Computed values

r2SCAN with spin–orbit coupling run on CaLa2O4 (Fd-3m) finished: hole-band spin splitting = 0.00 meV, spin-splitting parameter α of the valence band = 0.00 eV Å, SOC-induced conduction-band spin splitting = 0.00 meV, SOC-induced spin-splitting parameter α (conduction band) = 0.00 eV Å
r²SCAN run on YAcO2S (P4mm, No. 99) finished: theoretical direct gap Eg^dir = 4.01 eV, theoretical E_gap with SO coupling = 3.64 eV
r²SCAN run on MgPd8Te2 (P-1, No. 2) finished: volume per atom = 17.0 Å³ per atom
r2SCAN+rVV10 shifted to the HSE06 gap run on C10H11ClO4S (P21, No. 4) finished: index of refraction at 589 nm almost perpendicular to the ab-plane = 1.72, real part of the refractive index for E ∥ b at 589 nm = 1.73, index of refraction at 589 nm along a principal axis tilted 6° from a = 1.78
r²SCAN run on VRh6Ge (P4/mmm) finished: distance between nearest rhodium atoms = 2.64 Å, first-neighbor distance r(V–Rh) = 2.65 Å, first-neighbor distance r(Rh–Ge) = 2.69 Å
r2SCAN+rVV10 run on Tl2NpCl4F2 (C2/m, No. 12) finished: number of electrons in occupied 5f states per Np atom = 3.8, normalized first moment of the occupied Np 5f projected density of states about the VBM = -0.74 eV, number of electrons in occupied 3p states per Cl atom = 5.3, normalized first moment of the occupied Cl 3p projected density of states about the VBM = -2.39 eV, number of electrons in occupied 2p states per F atom = 5.4, normalized first moment of the occupied F 2p projected density of states about the VBM = -4.34 eV
r²SCAN run on MoNi4Pt5 (P4/mmm, No. 123) finished: first-neighbor distance r(Ni–Pt) = 2.61 Å, distance between nearest molybdenum atoms = 2.72 Å
r2SCAN+U run on Sr2MnReO6 (P21/c) finished: number of electrons in occupied 3d states per Mn atom = 5.2, occupied Mn 3d band center relative to the Fermi level = -3.29 eV, number of electrons in occupied 5d states per Re atom = 4.1, occupied Re 5d band center relative to the Fermi level = -6.25 eV, number of electrons in occupied 2p states per O atom = 5.1, occupied O 2p band center relative to the Fermi level = -4.61 eV
r²SCAN run on Sr7ZrN6 (Pbcn, No. 60) finished: volume per atom = 20.3 Å³ per atom
r2SCAN+rVV10 run on CaGeSe2 (Pmn21, No. 31) finished: ΔHf = -1.23 eV atom⁻¹
r2SCAN+U run on AgNiPd2O6 (C2/m) finished: shear modulus G = 25.1 GPa, E-modulus = 68.0 GPa, negative ratio of transverse to axial strain = 0.36, mass per unit volume = 6.00 g/cm^3, modulus of hydrostatic compression = 64.7 GPa, universal anisotropy index (5G_V/GR + KV/KR − 6) = 21
r2SCAN+rVV10 run on K8SrTe6 (I-42m) finished: ΔHf = -1.26 eV atom⁻¹